When a surface Al atom (bonded to H and 6 Al; 0.4 Å above the adsorbate-free surface's top heavy atom) beside reacted HBr (split into Br (on Al) and H (on Al)) on adsorbate-free Al(111) (surface coverage 0.91 nm⁻²) is calculated with r2SCAN+rVV10 (remark: other products may be lower), the d(Al–H) is 1.61 angstrom, the smallest bond length d(Al–Al) is 2.85 angstrom and the max. Al-Al bond distance is 2.86 angstrom.
When an Al atom (bonded to 3 H and N) of gaseous trihydrido(trimethylamine)aluminium (AlH3(NMe3)) (one molecule in free space) is calculated with r2SCAN+rVV10, the d(Al–H) is 1.60 angstrom and the d(Al–N) is 2.04 angstrom.